Simulation summary

## trigonal MgCdZnO$_{3}$ (No. 156)
PBEsol results
average electron effective mass: 0.14 m0

## SnGeSeTe (Pmn21), +1.5% uniaxial strain along [100]
GLLB-SC results
average electron effective mass: 0.24 m0

## orthorhombic Sr$_{2}$ZrHfO$_{6}$ (No. 25)
rSCAN results
average electron effective mass: 0.60 m0

## columbite titanium(IV) oxide, under uniaxial strain of +1% in the [010] direction
vdW-DF-cx results
average electron effective mass: 1.95 m0
lab value: unstrained TiO2 (anatase, I41/amd): electron mass = 1 m_e (smallest effective mass, slightly oxygen-deficient)